compound & case & functional & remark & result \\
\hline
SiMe3(NHSiMe3) adsorbed on AlN(0001), with NH2 on three in four of the top Al atoms and NH3 on the rest & undissociated, 1.00 molecules/nm² & rev-vdW-DF2//r²SCAN+rVV10 & not checked against measurements; the slab has an unscreened polarization field & E$_{ads}$ (negative for stable adsorption) -0.54 eV \\
the reaction NbCl5* + Si* → NbCl4* + SiCl* on Si-terminated NbSi2(10-12) & - & r²SCAN+rVV10//rev-vdW-DF2 & this method puts whole depositions too far uphill & ΔE$_{rxn}$ (species adsorbed separately) -0.63 eV \\
wurtzite AlN containing 8.33 at.% indium relative to total cations & Al$_{44}$In$_{4}$N$_{48}$ SQS (one configuration), (0001) film strained biaxially by 0%, homogeneous +P to -P or reverse switching through the layered hexagonal structure & r2SCAN & the same calculation in r2SCAN+rVV10 missed its lab check; real films switch at far lower fields & intrinsic coercive field from the maximum slope of the switching path, forward 38.8 MV/cm; ideal coercive field from the steepest point of the switching energy profile, backward 38.8 MV/cm \\
a parallel bilayer of CdBr2 on InSe in AbbA BcA stacking & sites lettered from the bottom, anions in capitals, strained to a common lattice & optB86b-vdW & not checked against measurements & valence band maximum with respect to the top-surface vacuum level -6.070 eV; vacuum-aligned CBM (top-side vacuum reference) -4.563 eV \\
a Si dangling bond (backed by two Ge and one O) near the interface of HfO2/SiO2 on Si0.75Ge0.25(001) strained to Si & 0.4 Å into the Si0.75Ge0.25 from interface 4, the lower (001) face of Si0.75Ge0.25 against SiO2, total charge 0, reaction: among the atoms of Si-H + HCl, a step that breaks Si-H, O-H and Hf-Cl and forms Si-Cl and H-H & HSE06 & one path at one site in one model; not checked against measurements & initial-state energy E$_{IS}$ referenced to the isolated neutral passivated dangling bond and HCl(g) -1.42 eV; asymptotic reaction energy (separated reactants to separated products) -0.69 eV \\
amorphous In-Ga-Zn oxide (In:Ga:Zn = 1:4:1) & Zn atom (bonded to 4 O; 3.99 Å from the defect) at interstitial H (charge +1; as a hydroxyl; nearest metals Ga at 2.5 Å, Zn at 2.5 Å, In at 3.0 Å, Ga at 3.4 Å and In at 3.4 Å) & HSE06 on r²SCAN geometries & such values missed their lab check; a learned potential made the glass; the sign means little, as η is near 1 & ⁶⁷Zn NQCC (C_Q) -33.9 MHz \\
reaction in which H$_{2}$O$_{2}$ in water oxidizes the silicon–germanium bond of the SiGe model cluster SiH(GeH$_{3}$)(SiH$_{3}$)-GeH$_{3}$ & with 3 extra water molecules treated explicitly, 1 mol L⁻¹ etchant, oxidation via a multistep mechanism & ωB97M-V/C-PCM//B3LYP-D4 & this method missed its lab check & ΔG$_{RC}$ relative to isolated reactants (T = 25 °C) 41.8 kJ mol⁻¹; ΔG$_{IM}$ relative to the sum of the isolated reactants (adduct intermediate, T = 25 °C) 111.3 kJ mol⁻¹; Gibbs energy of the second transition state relative to the separated reactants (Ge-O forms, Si-Ge breaks, O-O breaks and 2 H transfers, 25 °C) 148.5 kJ/mol; Gibbs free energy change from the separated reactants to the product complex at 25 °C -371.0 kJ mol⁻¹ \\
gaseous LaCl2 & name: lanthanum dichloride & B2GP-PLYP-D3(BJ)//ωB97X-D3(BJ) & - & vertical IE 6.04 eV \\
the gas-phase reaction [Sc(NH2)3]2 → 2 Sc(NH2)3 & - & ωB97M(2)//PBE0-D3(BJ) & not checked against measurements & enthalpy of dissociation at 298 K 261.3 kJ mol⁻¹ \\
1,2,4-triazole adsorbed on Si(100)-(2×1), with one H on each dimer atom & coverage 0.85 per nm², intact & r²SCAN+rVV10 & not checked against measurements & E$_{ads}$ (negative for stable adsorption) -0.28 eV \\
the gas-phase reaction Sr(iPr-amd)2 → Sr(iPr-amd) + iPr-amd & iPr-amd: N,N'-diisopropylacetamidinato & PBE0-D3(BJ) & - & r(Sr-N), leaving ligand, reactant geometry 2.482 angstrom; total Wiberg-Mayer bond index to the leaving ligand 0.35; q$_{Bader}$(LG), reactant (LG = leaving group) -0.81 e; bond snapping energy (electronic, unrelaxed fragments) 420 kJ mol⁻¹ \\
Ru(0001) with 1 ML of H in fcc sites & C atom (in C2H2F3O2; bonded to 3 F and C) of reacted CF3COOH (turned into C2H2F3O2 (with H from the slab, on Ru)), at a coverage of 0.99/nm² & r²SCAN ΔSCF on r²SCAN+rVV10 geometries & its lab check passed, but had no case like this; other products may be lower & C 1s binding energy (referenced to the Fermi level, calibrated to one measured line) 291.97 eV \\
wurtzite AlN with Sc on 27.1% of the cation sites & (0001) film at -1% biaxial strain, one quasi-random Al35Sc13N48 cell & r2SCAN & not checked against measurements & κ$_{⊥}$ (static, perpendicular to c, fixed strain) 9.06; clamped static relative permittivity along the c axis 11.52 \\
4H-carborundum & substitutional rhenium on the silicon site (ReSi), substitutional site 2b, coordination number 4 with C ligands, mean bond length at the site 1.89 Å & r2SCAN & the spin is unsure & unpaired-electron count n$_{unp}$ at a net charge of +3 0.0; unpaired-electron count n$_{unp}$ at a net charge of +2 1; unpaired-electron count n$_{unp}$ at a net charge of +1 2; unpaired-electron count n$_{unp}$ at a net charge of 0 1; unpaired-electron count n$_{unp}$ at a net charge of -1 0.0; m$_{loc}$(Re), q = +2, PAW-sphere projection 0.75 Bohr magnetons \\
an isolated pair of neutral Mo and Pt atoms & lowest electronic state found, the interaction energy over the bare nuclei's repulsion & scalar-relativistic r²SCAN & not checked against measurements; lacks spin-orbit coupling, which matters here & V(r)/[Z₁Z₂e²/(4πε₀r)] at a separation of 1.8 Å 4.59e-05; V(r)/[Z₁Z₂e²/(4πε₀r)] at a separation of 2 Å -9.38e-05; V(r)/[Z₁Z₂e²/(4πε₀r)] at a separation of 2.2 Å -0.000144 \\
wurtzite-type CoO(0001) surface with a bridging OH coverage of 5.7 nm⁻² (model of the native oxide of Co) & acetic acid adsorbed, 1.40 nm² supercell, gas pressure 10 Pa & transition-state theory on r²SCAN+rVV10 & not checked against measurements & lg θ$_{eq}$ for molecular adsorption at 250 °C, with no reactions considered -5.6 \\
gaseous ZrCl(NMe2) & name: chloro(dimethylamido)zirconium & binary-encounter-Bethe (BEB) theory on Hartree-Fock orbitals with an ωB97M-V threshold & not checked against measurements; Hartree-Fock's electronic state may differ from DFT's; a ground state's spin is unsure & total ionization cross section at an incident electron energy of 8 eV 0.483 Å²; total ionization cross section at an incident electron energy of 10 eV 1.16 Å²; total ionization cross section at an incident electron energy of 12 eV 2.00 Å²; total ionization cross section at an incident electron energy of 15 eV 3.94 Å²; total ionization cross section at an incident electron energy of 20 eV 7.36 Å²; total ionization cross section at an incident electron energy of 30 eV 11.9 Å² \\
amorphous In-Ga oxide (In:Ga = 1:1) & O atom (bonded to 1 In and 2 Ga; to 2 In and 2 Ga without the defect; 3.41 Å from the defect) at interstitial H (charge -1; as a hydroxyl; nearest metals In at 2.6 Å, In at 2.7 Å, Ga at 2.8 Å, In at 2.8 Å and In at 3.0 Å) & LAK on r²SCAN geometries & such values missed their lab check; a learned potential made the glass; the structure isn't a minimum in HSE06; metals trap two of the electrons, and in HSE06 such forms are almost never as stable as charge +1; includes a lasting rearrangement of the glass & ¹⁷O NMR quadrupolar coupling parameter C_Q 3.51 MHz \\
N-terminated rock-salt TiN(111), 7 atomic planes thick, sandwiched between CsCl-type RhAl(110) & stack listed bottom to top, 6:10:6 surface unit cells, maximum strain 1.7%, twist between close-packed rows of successive crystals 19° then 19° & r2SCAN & an idealized interface & d$_{interlayer}$ (TiN/top RhAl) 1.74 angstrom; d$_{min}$(N-Al) between the TiN and the top RhAl 1.88 angstrom; d$_{min}$(N-Rh) between the TiN and the top RhAl 2.06 angstrom; d$_{min}$(Ti-Al) between the TiN and the top RhAl 2.79 angstrom; d$_{min}$(Ti-Rh) between the TiN and the top RhAl 2.91 angstrom \\
Si-C bond-breaking step in wet etching of low-k OSG (modeled by the Si(OSiH$_{3}$)$_{3}$-CH$_{3}$ cluster) by aqueous F⁻ & 3 additional explicit H₂O, etchant at 1 mol L⁻¹, associative reaction path & ωB97M-V/SMD//B3LYP-D4 & this method missed its lab check & ΔG$_{RC}$ relative to isolated reactants (T = 25 °C) 43.1 kJ mol⁻¹; Gibbs free energy of the first transition state (Si-F bond formation) relative to the separated reactants at 25 °C 54.9 kJ mol⁻¹; ΔG$_{IM}$ relative to the sum of the isolated reactants (adduct intermediate, T = 25 °C) 47.0 kJ mol⁻¹; Gibbs energy of the second transition state relative to the separated reactants (Si-O forms, Si-C breaks and H transfer, 25 °C) 188.1 kJ/mol; Gibbs free energy change from the separated reactants to the product complex at 25 °C -60.5 kJ mol⁻¹ \\
O2 adsorbed on a free monolayer of WS2 & coverage 0.72 per nm², intact & HSE06-D3//r²SCAN+rVV10 & not checked against measurements & E$_{ads}$ (negative for stable adsorption) -0.12 eV \\
bond scission of adsorbed SiIOH that gives OH* and SiI* on Si-terminated WSi$_{2}$(112) with the tetragonal crystal structure & - & r²SCAN+rVV10//rev-vdW-DF2 & not checked against measurements & ΔE$_{rxn}$ (species adsorbed separately) -0.30 eV \\
reaction SiOCH(CH2N(CH3)2)(CH3)* → dmap* + Si* on Ni(111) & dmap: 1-dimethylamino-2-propoxide & RPBE//rev-vdW-DF2 & not checked against measurements & ΔE$_{rxn}$ (species adsorbed separately) 0.80 eV \\
Sn on Ga's site with added H near the interface of amorphous HfO2 on amorphous InGa3Zn2O8 & 1.4 Å into the amorphous InGa3Zn2O8 from interface 1 & HSE06 & one site in one model; includes a wider rearrangement of the stack; the passivant doesn't stay bonded at the defect; not checked against measurements & passivation energy with respect to molecular H$_{2}$ for E$_{F}$ at midgap of amorphous InGa$_{3}$Zn$_{2}$O$_{8}$ (exothermic < 0) -2.53 eV \\
antipolar orthorhombic (Pbca) HfO$_{2}$ co-doped with 6.25 cat.% Al and 6.25 cat.% Ta & no applied stress, one SQS realization with cell contents Hf$_{28}$Al$_{2}$Ta$_{2}$O$_{64}$ & PBEsol & not checked against measurements & shortest axis of the pseudocubic unit cell 4.960 angstrom; intermediate pseudocubic lattice constant 5.022 angstrom; longest pseudocubic lattice parameter 5.189 angstrom \\
polar orthorhombic Hf$_{0.5}$Zr$_{0.5}$O$_{2}$ with Ti substituting for 6.25% of the cations & (001) film, +1% biaxial strain, one Hf$_{15}$Zr$_{15}$Ti$_{2}$O$_{64}$ SQS & PBEsol & not checked against measurements & a-axis lattice constant 5.286 angstrom; cell parameter b 5.064 angstrom; lattice constant c 5.016 angstrom \\
the reactant complex of the gas-phase ligand exchange AlH(CH3)2 + AlI3 → Al(CH3)2I + AlHI2 & singlet & r²SCAN-D4//ωB97X-D3(BJ) & not checked against measurements & enthalpy relative to the separated reactants at 298 K -100.2 kJ mol⁻¹ \\
perovskite-structured BaTiO$_{3}$ & (111) film at 0% biaxial strain, space group Cm, pseudocubic axes a ≤ b ≤ c, single domain at 0 K and fixed strain & r²SCAN+rVV10 with PBEsol's Born charges and ε∞ & this method missed its lab check; functionals give different space groups; the cell is polar, so this may be a frozen ferroelectric's response; r2SCAN+rVV10 missed a lab check of how strain shifts anatase's soft mode & field-induced polarization perpendicular to the film at 1 MV/cm, for the softer field polarity 5.85 μC/cm²; out-of-plane energy storage density at 1 MV/cm (softer polarity) 3.09 J/cm³ \\
slab model of the monoclinic ZrO$_{2}$ (101) surface (P21/c, free-standing, 12 cation layers) & before adsorption & one-shot HSE06 on r²SCAN+rVV10 orbitals and geometries & this method missed its lab check; the k-mesh can miss a band edge & ionization energy from the bulk VBM averaged over both surfaces 6.89 eV \\
InMe3 adsorbed on fluorinated bixbyite In2O3(111), with 10.1 F per nm² & undissociated, 0.56 molecules/nm² & rev-vdW-DF2//r²SCAN+rVV10 & not checked against measurements; partly dissociated, with a bond stretched by over 18%; the gap nearly closes, so it's sensitive to the cell and method; one of several forms of this termination; at best metastable, as a reacted form is lower in r2SCAN+rVV10 & E$_{ads}$ (negative for stable adsorption) -1.37 eV \\
gas-phase dissociation InCl(NMe3) → InCl + NMe3 & - & B2GP-PLYP-D3(BJ)//ωB97X-D3(BJ) & not checked against measurements & bond strength (BDE, 0 K) 0.66 eV \\
the aqueous equilibrium [Pt(H2O)4]²⁺ + NH2OH ⇌ [Pt(NH2OH)(H2O)3]²⁺ + H2O & ligand, in any protonation state: hydroxylamine & ωB97M-V/SMD//B3LYP-D4 with no outer waters & this method missed its lab check; the method's mean absolute error on like measurements is 8.1 log units & log10 K$_{assoc}$ at T = 25 °C 13.2; standard Gibbs free energy of reaction at 25 °C -75.2 kJ mol⁻¹ \\